Calculated properties

[vdW-DF-cx] AgTiZn2 (#225): elastic stiffness coefficient c44 = 93.19 GPa, Poisson's ratio (Voigt–Reuss–Hill average) = 0.318, longitudinal sound speed in the polycrystalline material = 4.822 km/s, polycrystalline transverse sound velocity = 2.491 km/s, Debye characteristic temperature from elastic data = 337.1 K
[MACE-MPA-0 (machine-learned potential)] Au4Cd3Mn (#139): elastic stiffness coefficient c44 = 39.40 GPa, Poisson's ratio (Voigt–Reuss–Hill average) = 0.413, longitudinal sound speed in the polycrystalline material = 2.926 km/s, polycrystalline transverse sound velocity = 1.125 km/s, Debye characteristic temperature from elastic data = 142.8 K
[PET-OMat-S (machine-learned potential)] Fe2Sn2Zr (#139): elastic stiffness coefficient c44 = 39.25 GPa, Poisson's ratio (Voigt–Reuss–Hill average) = 0.364
[PET-OMat-S (machine-learned potential)] Ga5InP3Sb3 (#156): elastic stiffness coefficient c44 = 25.59 GPa, Poisson's ratio (Voigt–Reuss–Hill average) = 0.268, calculated Vickers hardness (empirical relation) = 4.210 GPa, longitudinal sound speed in the polycrystalline material = 4.257 km/s, polycrystalline transverse sound velocity = 2.398 km/s, Debye characteristic temperature from elastic data = 267.1 K
[PET-MAD-S 1.6 (machine-learned potential)] Ba4AsTe2I (I4/mmm), on the lattice of Ba4SbTe2I: elastic stiffness coefficient c44 = 11.37 GPa, Poisson's ratio (Voigt–Reuss–Hill average) = 0.229, longitudinal sound speed in the polycrystalline material = 3.019 km/s, polycrystalline transverse sound velocity = 1.791 km/s, Debye characteristic temperature from elastic data = 166.8 K
[PET-OMat-S (machine-learned potential)] C2HfMo3N2 (#166): elastic stiffness coefficient c44 = 108.8 GPa, Poisson's ratio (Voigt–Reuss–Hill average) = 0.383, longitudinal sound speed in the polycrystalline material = 6.337 km/s, polycrystalline transverse sound velocity = 2.757 km/s, Debye characteristic temperature from elastic data = 419.9 K
[PET-OMat-S (machine-learned potential)] In5P2As3 (I-4m2): elastic stiffness coefficient c44 = 36.87 GPa, Poisson's ratio (Voigt–Reuss–Hill average) = 0.271, calculated Vickers hardness (empirical relation) = 4.237 GPa, longitudinal sound speed in the polycrystalline material = 4.209 km/s, polycrystalline transverse sound velocity = 2.358 km/s, Debye characteristic temperature from elastic data = 256.4 K
[PET-OMat-S (machine-learned potential)] AuTi5 (#123): elastic stiffness coefficient c44 = 67.99 GPa, Poisson's ratio (Voigt–Reuss–Hill average) = 0.303, longitudinal sound speed in the polycrystalline material = 4.891 km/s, polycrystalline transverse sound velocity = 2.598 km/s, Debye characteristic temperature from elastic data = 334.7 K
[PET-OMat-S (machine-learned potential)] Al2Si3Zr5 (#166): elastic stiffness coefficient c44 = 69.04 GPa, Poisson's ratio (Voigt–Reuss–Hill average) = 0.367
[MACE-MPA-0 (machine-learned potential)] NiAg2CuIn2 (P3m1): elastic stiffness coefficient c44 = 16.72 GPa, Poisson's ratio (Voigt–Reuss–Hill average) = 0.419, longitudinal sound speed in the polycrystalline material = 3.557 km/s, polycrystalline transverse sound velocity = 1.325 km/s, Debye characteristic temperature from elastic data = 174.3 K
[PET-OMat-S (machine-learned potential)] NiAs-type scandium monotelluride: elastic stiffness coefficient c44 = 56.87 GPa, Poisson's ratio (Voigt–Reuss–Hill average) = 0.290, longitudinal sound speed in the polycrystalline material = 4.397 km/s, polycrystalline transverse sound velocity = 2.391 km/s, Debye characteristic temperature from elastic data = 268.1 K
[MACE-MPA-0 (machine-learned potential)] AgIn2LiSe4 (#82): elastic stiffness coefficient c44 = 19.28 GPa, Poisson's ratio (Voigt–Reuss–Hill average) = 0.330, longitudinal sound speed in the polycrystalline material = 3.219 km/s, polycrystalline transverse sound velocity = 1.622 km/s, Debye characteristic temperature from elastic data = 178.4 K
[MACE-MPA-0 (machine-learned potential)] CaNiSc2 (#123): elastic stiffness coefficient c44 = 22.18 GPa, Poisson's ratio (Voigt–Reuss–Hill average) = 0.286, longitudinal sound speed in the polycrystalline material = 4.952 km/s, polycrystalline transverse sound velocity = 2.710 km/s, Debye characteristic temperature from elastic data = 314.3 K
[MACE-MPA-0 (machine-learned potential)] SrCd6Zn4 (P-6m2): elastic stiffness coefficient c44 = 15.99 GPa, Poisson's ratio (Voigt–Reuss–Hill average) = 0.349, longitudinal sound speed in the polycrystalline material = 2.941 km/s, polycrystalline transverse sound velocity = 1.415 km/s, Debye characteristic temperature from elastic data = 169.2 K
[PBEsol] HgInAsS (R3m): elastic stiffness coefficient c44 = 19.26 GPa, Poisson's ratio (Voigt–Reuss–Hill average) = 0.328, longitudinal sound speed in the polycrystalline material = 3.608 km/s, polycrystalline transverse sound velocity = 1.824 km/s, Debye characteristic temperature from elastic data = 203.0 K
[r2SCAN] Ba4Fe (#221): elastic stiffness coefficient c44 = 7.38 GPa, highest spin moment of any atom = 2.921 μB, Poisson's ratio (Voigt–Reuss–Hill average) = 0.244, longitudinal sound speed in the polycrystalline material = 2.429 km/s, polycrystalline transverse sound velocity = 1.413 km/s, Debye characteristic temperature from elastic data = 122.2 K
[PET-MAD-S 1.6 (machine-learned potential)] Ba2Cu2F2STe (#99): elastic stiffness coefficient c44 = 26.16 GPa, Poisson's ratio (Voigt–Reuss–Hill average) = 0.315, longitudinal sound speed in the polycrystalline material = 3.876 km/s, polycrystalline transverse sound velocity = 2.016 km/s, Debye characteristic temperature from elastic data = 243.5 K
[PET-OMat-S (machine-learned potential)] Al2C3Ta5 (#166): elastic stiffness coefficient c44 = 149.9 GPa, Poisson's ratio (Voigt–Reuss–Hill average) = 0.247, longitudinal sound speed in the polycrystalline material = 5.582 km/s, polycrystalline transverse sound velocity = 3.235 km/s, Debye characteristic temperature from elastic data = 444.8 K
[GFN1-xTB (tight binding)] MoRu8 (#139): elastic stiffness coefficient c44 = 155.0 GPa, Poisson's ratio (Voigt–Reuss–Hill average) = 0.233, longitudinal sound speed in the polycrystalline material = 5.516 km/s, polycrystalline transverse sound velocity = 3.254 km/s, Debye characteristic temperature from elastic data = 438.7 K
[PBEsol] F3HLi4 (#221): elastic stiffness coefficient c44 = 57.71 GPa, Poisson's ratio (Voigt–Reuss–Hill average) = 0.189, longitudinal sound speed in the polycrystalline material = 7.580 km/s, polycrystalline transverse sound velocity = 4.697 km/s, Debye characteristic temperature from elastic data = 769.3 K
[PBEsol] N5Sc4Y (#87): elastic stiffness coefficient c44 = 153.3 GPa, Poisson's ratio (Voigt–Reuss–Hill average) = 0.197, longitudinal sound speed in the polycrystalline material = 9.209 km/s, polycrystalline transverse sound velocity = 5.658 km/s, Debye characteristic temperature from elastic data = 815.7 K
[SevenNet-0 (machine-learned potential)] AlO6ScZn3 (#160): elastic stiffness coefficient c44 = 44.73 GPa, Poisson's ratio (Voigt–Reuss–Hill average) = 0.347, longitudinal sound speed in the polycrystalline material = 6.863 km/s, polycrystalline transverse sound velocity = 3.321 km/s, Debye characteristic temperature from elastic data = 490.3 K
[PET-OMat-S (machine-learned potential)] Al3PdRh2Zr3 (#189): elastic stiffness coefficient c44 = 78.09 GPa, Poisson's ratio (Voigt–Reuss–Hill average) = 0.339, longitudinal sound speed in the polycrystalline material = 5.336 km/s, polycrystalline transverse sound velocity = 2.634 km/s, Debye characteristic temperature from elastic data = 338.9 K
[PET-MAD-S 1.6 (machine-learned potential)] Al6AsP3Sb2 (#156): elastic stiffness coefficient c44 = 34.14 GPa, Poisson's ratio (Voigt–Reuss–Hill average) = 0.264, calculated Vickers hardness (empirical relation) = 5.610 GPa, longitudinal sound speed in the polycrystalline material = 5.880 km/s, polycrystalline transverse sound velocity = 3.332 km/s, Debye characteristic temperature from elastic data = 384.0 K